First-principles data

Q: What does harmonic transition-state theory on r2SCAN+rVV10//rev-vdW-DF2 give for *CHCHCHCHC + *O → *CCHCHCHC + *OH on Pt(111) (remark: the same calculation in rev-vdW-DF2 missed its lab check on barriers)?
A: The log10 of the forward reaction rate per site in s⁻¹ at unit coverages and 200 °C is -0.8, the log10 of the forward reaction rate per site in s⁻¹ at unit coverages and 300 °C is 1.7, the log10 of the forward reaction rate per site in s⁻¹ at unit coverages and 400 °C is 3.4 and the log10 of the site-normalized backward rate constant in s⁻¹ at unit coverages, 300 °C is 0.7.

Task: estimate the r2SCAN+rVV10 result for the band of the antisymmetric C-H stretch of CH3 bonded to N (the lower in wavenumber of 2 such; 4 modes per cell) at the reacting site after the step O-SiMe3* + SiH(NMe2)3 → O-SiH(NMe2)2* + SiMe3(NMe2) (earlier: SiMe3(NMe2) binds at O-H and loses NMe2 as HNMe2) on Q³ α-cristobalite SiO2(101) surface (4.9 SiOH nm⁻²) (lateral cell size 1.6 nm²) (remark: such values missed their lab check in r2SCAN+rVV10; the product may have lower forms).
Answer: ν̃_harm of the band's lowest-wavenumber component 3004 1/cm, highest harmonic frequency in the band 3047 1/cm, ω_harm for an E-field along the surface normal 3008 1/cm and harmonic vibrational wavenumber for polarisation in the surface plane 3025 1/cm

Q: What does DD-RSH-CAM give for Cu_Zr in zircon (ZrSiO4)?
A: The closest copper–oxygen distance, charge state +1 is 1.88 Å, the Cu dopant offset from the lattice site at q = +1 is 0.48 Å, the closest copper–oxygen distance, charge state -2 is 2.10 Å, the Cu dopant offset from the lattice site at q = -2 is 0.11 Å, the closest copper–oxygen distance, charge state -3 is 2.24 Å and the Cu dopant offset from the lattice site at q = -3 is 0.00 Å.

Q: What does r2SCAN+rVV10//rev-vdW-DF2 give for CH3CHOH on Cp-precovered Ru(0001) (1.9 Cp/nm²) (simulation cell of 1.59 nm² in the surface plane) (remark: the same calculation in rev-vdW-DF2 missed its lab check on clean surfaces)?
A: The formation energy referenced to gas-phase CH4, H2O and H2 is 1.51 eV.

Task: estimate the r2SCAN with half a core hole result for an O atom (of a hydroxyl; neighbours Ga at 1.98 Å (which has 5 O), In at 2.16 Å (6 O), In at 2.51 Å (7 O); H at 1.002 Å; 1.0 Å from the defect) at interstitial H (charge +1; as a hydroxyl; nearest metals Ga at 2.3 Å, Ga at 2.4 Å, In at 2.5 Å, Ga at 3.0 Å and In at 3.0 Å) in amorphous In-Ga oxide (In:Ga = 1:2) (remark: such values missed their lab check; a learned potential made the glass).
Answer: O K-edge XAS onset shift vs. the same atom in the defect-free structure 1.74 eV and O K-edge XANES centroid shift (same atom, with defect minus without) 1.42 eV

Q: What does ωB97M-V//r2SCAN+rVV10 give for Sn(NMe2)4 adsorbed on Si(100)-(2×1), with one NH2 and one H on each dimer, and every NH2 on the same side of the row (not dissociated, surface concentration 0.85E14 cm-2) (remark: not checked against measurements)?
A: The energy of adsorption, negative when adsorption is favorable is -0.88 eV.

Task: estimate the GGA-PBEsol result for Ca5Hf4O13 (Cmc21) (remark: this method missed its lab check).
Answer: computed band gap 4.49 eV

Task: estimate the DD-PBE0 on HSE06 geometries result for Vac_O–Sr_Hf in ordered Hf0.5Zr0.5O2 (Pc) (polar orthorhombic phase, Hf and Zr in alternate (001) planes, charge -1, spin 1/2, on the O site with 2 Hf and 1 Zr at a mean 2.11 Å, about C1 symmetry, nucleus: Zr with 6 O at 2.03 to 2.24 Å, with the most spin) (remark: the isotropic part lacks core polarization).
Answer: axial hyperfine parameter b of ⁹¹Zr (defined by A∥ = a + 2b) -14.9 MHz

Q: What does r2SCAN+rVV10 give for one triplet O2 molecule in non-crystalline Na2Si2O5 (at one cell's bottleneck, in a ring of 2 Na, 5 Si and 7 O atoms, centred 2.02 Å from the nearest atom of the undisturbed glass, closest contact O to O 2.37 Å) (remark: not checked against measurements; a learned potential made the glass; bonds of the glass change; the search can miss sites where the gas takes an electron or reacts; a lower path may be missing)?
A: The permeation barrier (highest point on the lowest-barrier path through the glass, relative to the free gas) is 1.53 eV, the percolation barrier for diffusion through the glass, measured from the deepest site is 1.80 eV and the permeation-barrier zero-point correction ΔE_ZPE is 0.06 eV.

Task: estimate the r2SCAN-D4//ωB97X-D3(BJ) result for the gas-phase dissociative ionization e⁻ + BMe2(acac) → BMe2 + acac⁺ (rearranged) + 2 e⁻ (acac: acetylacetonato) (remark: not checked against measurements).
Answer: thermochemical threshold Eth(0 K) 13.80 eV

Q: What does r2SCAN+rVV10 give for the reaction HfCl* + F* + SiCl4(g) → HfCl2* + SiFCl3(g) at a top Hf atom (originally bonded to 6 F) on HfF4 (-111) (lateral cell area of 1.78 nm²) (remark: not checked against measurements)?
A: The reaction energy of the ligand's uptake is -0.32 eV.

Q: What does r²SCAN give for InGaZnO4 (R3m) doped with germanium to 4.9×10²⁰ atoms/cm³ (4% of the gallium sites) (crystal with separate Ga and Zn layers, neutral dopants in a periodic supercell, undoped r2SCAN lattice parameters, without SOC) (remark: the same calculation in HSE06 missed its lab check)?
A: The computed carrier-induced bandgap shift at matched electron density (undoped host, uniform neutralising background) is -0.001 eV, the absorption-edge blueshift for the pristine host with as many added electrons and a uniform compensating background is 0.795 eV, the m*_opt (undoped host + jellium, same electron concentration) is 0.354 m_0 and the unscreened Drude plasma energy with the dopants replaced by jellium at the same free-electron density is 1.38 eV.

Task: estimate the r2SCAN+rVV10 with HSE06 band edges result for Co on Sb's site in rhombohedral Sb2Te3 (R-3m) (remark: a further charge may be stable; this method missed its lab check).
Answer: most positive stable charge 0.00 e

Q: What does r2SCAN with half a core hole give for an O atom (neighbours Zn at 1.90 Å (which has 4 O), In at 2.13 Å (6 O), In at 2.17 Å (6 O), In at 2.40 Å (6 O)) in amorphous 5:1:6 indium-gallium-zinc oxide (pristine, quenched model 7, 1 eV broadening, energies calibrated against the measured ZnO peak) (remark: such values missed their lab check; a learned potential made the glass)?
A: The photon energy at which the O K-edge absorption cross section first reaches 0.25 Mb is 531.71 eV, the center of gravity of the O K-edge absorption from 528 to 548 eV is 538.49 eV, the O K-edge XAS peak position (1st of 3 peaks) is 534.0 eV, the E_peak (O K-edge XAS, 2nd of 3 peaks) is 538.9 eV and the energy of the 3rd of 3 absorption maxima at the oxygen K edge is 544.8 eV.

Task: estimate the r2SCAN+rVV10 result for the reaction F* + H* → HF(g) (recombinative desorption) at facing atoms of two dimer rows (Si-F and Ge-H) on otherwise H-covered Si(001)-2×1 (2.36 nm² cell).
Answer: outward dipole change Δμ per cell (TS − initial surface) 0.07 e Å, transition-state Hirshfeld charge of the reacting germanium atom -0.09 e, transition-state Hirshfeld charge of the reacting silicon atom 0.17 e, transition-state Hirshfeld charge of the reacting fluorine atom -0.12 e and transition-state Hirshfeld charge of the reacting hydrogen atom 0.10 e

Task: estimate the GGA-PBEsol result for random substitution of titanium by platinum in TiSi2 (Fddd) (11.9 defects per 100 lattice sites, i.e. 36% of the Ti sublattice) (remark: many defects may have changed form on relaxing; a cell changed shape, which a film might not allow).
Answer: g(EF), electronic density of states per atom at the Fermi level 0.35 states/(eV atom)